1. rhombohedral LaAlO3, silicon–strontium complex (Si_Al–Sr_La): HSE06 hybrid DFT binding energy (positive if they attract) (Fermi level at the valence band's top) -0.07 eV, binding energy (positive if they attract) (Fermi level at mid-gap) 0.13 eV, binding energy (positive if they attract) (Fermi level at the conduction band's bottom) 0.13 eV
2. monoclinic ZrO2 (P21/c), Ca on Zr's site next to N on O's site: PBE0 (remark: the host may rearrange around Ca_Zr–N_O(0)) binding energy (positive if they attract) (Ca_Zr(-2) + N_O(+2) → Ca_Zr–N_O(0)) 1.27 eV
3. alpha-quartz GeO2 (P3121, no. 152), yttrium–yttrium complex (Y_Ge–Y_Ge): HSE06 hybrid DFT (remark: Y_Ge–Y_Ge(-2) is lower with its parts further apart; Y_Ge–Y_Ge(-2) may not be converged; Y_Ge can rearrange into a lower defect) binding energy (positive if they attract) (Y_Ge(-1) + Y_Ge(-1) → Y_Ge–Y_Ge(-2)) -0.30 eV
4. α-quartz SiO2, aluminum–carbon complex (Al_Si–C_O): r2SCAN meta-GGA (remark: Al_Si–C_O(+3) may not be converged) binding energy (positive if they attract) (Al_Si(+1) + C_O(+2) → Al_Si–C_O(+3)) 4.64 eV
5. monoclinic HfO2 (P21/c), W on Hf's site next to interstitial O: HSE06 hybrid DFT binding energy (positive if they attract) (W_Hf(+2) + O_i(+2) → W_Hf–O_i(+4)) -0.86 eV
6. alpha-Al2O3, chlorine–hafnium complex (Cl_O–Hf_Al): HSE06 hybrid DFT (remark: Cl_O–Hf_Al(0) is lower with its parts further apart) binding energy (positive if they attract) (between neutral defects) 1.37 eV
7. diamond (C), arsenic–germanium complex (As_C–Ge_C): HSE06 hybrid DFT binding energy (positive if they attract) (Fermi level at the valence band's top) -2.15 eV, binding energy (positive if they attract) (Fermi level at mid-gap) -2.15 eV, binding energy (positive if they attract) (between neutral defects) -1.85 eV
8. molybdenite (MoS2) (P63/mmc, no. 194), hydrogen–hydrogen complex (H_i–H_i): HSE06 hybrid DFT binding energy (positive if they attract) (Fermi level at the valence band's top) 0.38 eV